DFT results

| Compound | Symmetry | System | Method | Result | lab value |
|---|---|---|---|---|---|
| Th2BaTeSe4 | Pmc2_1 | - | r²SCAN+rVV10 | mass that the first step gives off as Se 4.3 % | - |
| CuCo2O4 (copper cobaltite) | Imma | - | r²SCAN+rVV10 | computed band gap 0.08 eV | CuCo2O4 (spinel, Fd-3m): optical gap 1.38 eV (powder, direct transition, 32 nm crystallites, diffuse reflectance) |
| Tl3InCl6 | P-3 | - | HSEsol | net moment 0.00 μB/atom | - |
| MnCs2P2O7 | Pmmn | bands: r2scan | DFT-r2SCAN | width W of the frontier d bands 3.10 eV; strongest hopping in the frontier d bands 0.150 eV; spread of the frontier d orbitals' levels 2.73 eV | - |
| FeMnAs | P-62m | - | DFT-r2SCAN | computed band gap 0.00 eV | - |
| NaGe2N3 | Cmc2_1 | - | DFT-r2SCAN | shear modulus 86 GPa; Young's modulus 216 GPa | - |
| NiCuF4 | I4_1md | - | r²SCAN+U | volume 11.1 Å³/atom | - |
| BaKBr3 | R-3 | - | r²SCAN+rVV10 | energy of formation -2.24 eV/atom | - |
| NiV2Te2O10 | P-1 | - | r²SCAN+U | computed least direct gap 2.32 eV | - |
| OsBaK2O6 | Fm-3m | - | DFT-r2SCAN | density 4.81 g/cm³; cohesive energy 4.63 eV/atom | - |
| TcNbPbNaO6 | P1 | - | r²SCAN+rVV10 | net moment 0.00 μB/atom | - |
| Hf2SrBaO6 | I-42m | - | DFT-PBE | density 7.80 g/cm³; energy above competing phases 12 meV/atom; cohesive energy 6.82 eV/atom | - |
| La2SnSe3 | P-4m2 | - | HSEsol | energy of formation -1.83 eV/atom | - |
| Bi2AgO2Cl3 | I4/mmm | - | r²SCAN+rVV10 | volume 19.9 Å³/atom | - |
| ZnFe4Ti2 | P6/mmm | - | DFT-r2SCAN | volume 13.6 Å³/atom | - |
| Be3Cr2B | P6_3/mmc | spin-paired calculation | DFT-r2SCAN | volume 8.1 Å³/atom | - |